DFT results

compound & case & theory & remark & mean length of the C-Ti bonds to the surface [Å] & mean Bader charge of a molecule's largest adsorbed fragment [e] & change in the cell's dipole moment from the uninhibited surface (positive if its positive end points outward) [e Å] \\
\hline
pristine TiN(100) & full inhibitor layer of 1-hexyne (bound by BuCCH → C6H9* + ½ H2), 1.78 nm² cell, 5.6 molecules per nm² & r2SCAN+rVV10 & its electronic state is in doubt; the full layer is unfavourable at 200 °C and 100 Pa & 2.06 & -0.56 & -0.84 \\